Computed values

second transition state in the aqueous cleavage of the Si-N bond of Si(NHSiH3)(OSiH3)(OH)-NHSiH3 (a cluster model of silicon oxynitride) by H3PO4, 3 further explicit waters, etchant at 1 mol/L, associative path; at this point: Si-N breaks
functional: ωB97M-V/SMD//B3LYP-D4
Si-N Wiberg bond order (bond to the leaving group): 0.16
intrinsic atomic orbital charge on the central Si: 1.84 e
intrinsic atomic orbital charge on the leaving N: -0.98 e

transition state of the first step of aqueous silicon–nitrogen bond cleavage by H2PO4⁻ in the silicon nitride model compound Si(OH)3–NH2, 3 further explicit waters, etchant at 1 mol/L, associative path; at this point: Si-O forms
functional: ωB97M-V/SMD//B3LYP-D4
Si-N Wiberg bond order (bond to the leaving group): 0.50
intrinsic atomic orbital charge on the central Si: 1.89 e
intrinsic atomic orbital charge on the leaving N: -0.78 e
Si-O Wiberg bond order (forming bond): 0.13

Si(NHSiH3)(OSiH3)(OH)-NHSiH3 (solvent: water), before any attack on the bond shown by the dash
functional: ωB97M-V/SMD//B3LYP-D4
Si-N Wiberg bond order (bond to the leaving group): 0.77
intrinsic atomic orbital charge on the central Si: 1.85 e
intrinsic atomic orbital charge on the leaving N: -1.20 e
HOMO energy: -9.837 eV
LUMO energy (may be a diffuse state): 0.784 eV

the intermediate in the aqueous cleavage of the Si-N bond of Si(OH)3-NHSi(OH)3 (a cluster model of silicon nitride) by H3PO4, 3 further explicit waters, etchant at 1 mol/L, associative path; at this point: adduct
functional: ωB97M-V/SMD//B3LYP-D4
Si-N Wiberg bond order (bond to the leaving group): 0.39
intrinsic atomic orbital charge on the central Si: 1.87 e
intrinsic atomic orbital charge on the leaving N: -0.96 e

fourth transition state in the aqueous cleavage of the Si-N bond of SiF2-NH in the ring SiF2NH(SiH2NH)2 (a cluster model of silicon nitride) by acid hydrolysis with H3O⁺, 3 further explicit waters, etchant at 1 mol/L, associative path; at this point: H transfer
functional: ωB97M-V/SMD//B3LYP-D4
Si-N Wiberg bond order (bond to the leaving group): 0.62
intrinsic atomic orbital charge on the central Si: 1.93 e
intrinsic atomic orbital charge on the leaving N: -1.09 e

fourth transition state in the aqueous cleavage of the Si-N bond of SiF3-NHSiH3 (a cluster model of silicon nitride) by H2PO4⁻, 3 further explicit waters, etchant at 1 mol/L, associative path; at this point: Si-N breaks
functional: ωB97M-V/SMD//B3LYP-D4
Si-N Wiberg bond order (bond to the leaving group): 0.06
intrinsic atomic orbital charge on the central Si: 1.99 e
intrinsic atomic orbital charge on the leaving N: -1.02 e

second transition state of the Si-N bond-breaking wet-etch reaction between aqueous HF and Si(NHSiH3)2(OH)-NHSiH3 (SiN_x cluster model), 3 further explicit waters, etchant at 1 mol/L, associative path; at this point: Si-N breaks
functional: ωB97M-V/SMD//B3LYP-D4
Si-N Wiberg bond order (bond to the leaving group): 0.17
intrinsic atomic orbital charge on the central Si: 1.84 e
intrinsic atomic orbital charge on the leaving N: -1.00 e

third transition state in the aqueous cleavage of the Si-N bond of Si(NHSiH3)3-NH2 (a cluster model of silicon nitride) by F⁻, 3 further explicit waters, etchant at 1 mol/L, associative path; at this point: Si-N breaks
functional: ωB97M-V/SMD//B3LYP-D4
Si-N Wiberg bond order (bond to the leaving group): 0.12
intrinsic atomic orbital charge on the central Si: 1.80 e
intrinsic atomic orbital charge on the leaving N: -0.84 e